Simulation summary

According to r2SCAN, ordered Sc1.5Ga0.5N (P6_3/mmc, #194) has a formation energy per atom of -1.64 eV atom⁻¹. At the r2SCAN level, the (10-10) surface of Al5C3N (P63/mmc) shows a surface energy γ of 1.76 J/m2. According to HSE06, RbPbBr3 (rubidium lead tribromide) (Pnma, #62) has a calculated bandgap energy of 3.60 eV. At the r2SCAN level, the Gd-Ni-In compound GdNiIn5 (P4/mmm, #123) shows a bulk modulus B_0 of 70 GPa.